{"compound": "TiSnS2Se2", "space_group": "P2/m", "method": "PBE+D3(BJ)", "enthalpy of formation [eV atom⁻¹]": -0.80}
{"compound": "ordered Na₀.₅Li₀.₅TaO₃", "space_group": "R3, rhombohedral", "method": "DFT (LDA)", "remark": "doubtful: it includes the strain energy of another functional's geometry", "enthalpy of formation [eV atom⁻¹]": -2.98}
{"compound": "Ca3Hf3Sn2C2", "space_group": "P-4m2", "method": "DFT-PBEsol", "enthalpy of formation [eV atom⁻¹]": -0.37}
{"compound": "rutile iridium dioxide", "method": "DFT (LDA)", "remark": "doubtful: it includes the strain energy of another functional's geometry", "enthalpy of formation [eV atom⁻¹]": -1.18, "experiment": "formation enthalpy -250 kJ/mol"}
{"compound": "PbSi₉", "space_group": "R3m, rhombohedral", "method": "MACE-MPA-0 (machine-learned potential)", "enthalpy of formation [eV atom⁻¹]": 0.14}
{"compound": "BeFeCo₂", "space_group": "Fm3̄m, cubic", "method": "DFT-r2SCAN", "remark": "doubtful: it includes the strain energy of another functional's geometry", "enthalpy of formation [eV atom⁻¹]": -0.16}
{"compound": "Ga₂AlAsSb₂", "space_group": "P3m1, trigonal", "method": "DFT (LDA)", "remark": "doubtful: it includes the strain energy of another functional's geometry", "enthalpy of formation [eV atom⁻¹]": -0.18}
{"compound": "ZnSO4", "space_group": "I-4", "method": "DFT-PBE", "enthalpy of formation [eV atom⁻¹]": -1.39, "experiment": "ZnSO4 (rhombic, Pnma): formation enthalpy -981.4 kJ/mol (298 K)"}
{"compound": "Sc₃Al", "space_group": "P6₃/mmc, hexagonal", "method": "DFT-r2SCAN", "enthalpy of formation [eV atom⁻¹]": -0.30}
{"compound": "Mg₂CdCu₃O₆", "space_group": "Cm, monoclinic", "method": "DFT-PBE", "enthalpy of formation [eV atom⁻¹]": -1.21}
{"compound": "ordered Al₀.₁₂₅In₀.₁₂₅Ga₀.₇₅Sb", "space_group": "F4̄3m, cubic", "method": "DFT-PBE", "enthalpy of formation [eV atom⁻¹]": -0.16}
{"compound": "1T-titanium diselenide", "system": "freestanding sheet, 1-layer", "method": "DFT-PBEsol", "remark": "doubtful: it includes the strain energy of another functional's geometry", "enthalpy of formation [eV atom⁻¹]": -1.11}
{"compound": "ZnBi₂Se₄", "space_group": "R3̄m, rhombohedral", "method": "PET-MAD-S 1.6+D3(BJ) (machine-learned potential)", "enthalpy of formation [eV atom⁻¹]": -0.48}
{"compound": "ordered Sn₀.₁₂₅Si₀.₃₇₅Ge₀.₅", "space_group": "P4̄3m, cubic", "method": "DFT-PBE", "enthalpy of formation [eV atom⁻¹]": 0.07}
{"compound": "cubic spinel zinc thioaluminate", "method": "PET-OMat-S (machine-learned potential)", "enthalpy of formation [eV atom⁻¹]": -1.02}
{"compound": "Ge₂BiSbTe₅", "space_group": "Cm, monoclinic", "method": "DFT-PBEsol", "enthalpy of formation [eV atom⁻¹]": -0.08}
{"compound": "ordered Sb₂Se₁.₅Te₁.₅", "space_group": "C2/m, monoclinic", "system": "freestanding sheet, 1-layer", "method": "PBE+D3(BJ)", "enthalpy of formation [eV atom⁻¹]": -0.11}
{"compound": "Ga3Al2Sb5", "space_group": "I-4m2", "method": "DFT-PBE", "enthalpy of formation [eV atom⁻¹]": -0.16}
{"compound": "Al₅BN₆", "space_group": "P6̄2m, hexagonal", "method": "DFT-r2SCAN", "remark": "doubtful: it includes the strain energy of another functional's geometry", "enthalpy of formation [eV atom⁻¹]": -1.04}
{"compound": "ferroelectric orthorhombic hafnia", "method": "DFT-PBE", "remark": "doubtful: it includes the strain energy of another functional's geometry", "enthalpy of formation [eV atom⁻¹]": -3.53, "experiment": "HfO2 (phase not stated): formation enthalpy -1113 kJ/mol (298 K)"}
{"compound": "CoAuSi₂", "space_group": "Pmn2₁, orthorhombic", "method": "BLYP", "remark": "doubtful: it includes the strain energy of another functional's geometry", "enthalpy of formation [eV atom⁻¹]": 0.08}
{"compound": "LiAl5O8", "space_group": "Pmna", "method": "DFT-PBEsol", "enthalpy of formation [eV atom⁻¹]": -3.01}
{"compound": "h-zirconium ruthenium phosphide", "method": "WC", "remark": "doubtful: it includes the strain energy of another functional's geometry", "enthalpy of formation [eV atom⁻¹]": -1.18}
{"compound": "HfZrTi2Mo2N6", "space_group": "Pm", "method": "vdW-DF-cx", "remark": "doubtful: it includes the strain energy of another functional's geometry", "enthalpy of formation [eV atom⁻¹]": -1.47}